Simulation summary

DD-r2SCANH with spin-orbit coupling predicts that hexagonal K2Se2 (potassium diselenide) [No. 189] has a DD-r2SCANH minimum direct gap minus fundamental gap of 0.56 eV.
DD-r2SCANH with spin-orbit coupling predicts that YCu3Te3 [R-3] has a DD-r2SCANH minimum direct gap minus fundamental gap of 0.43 eV.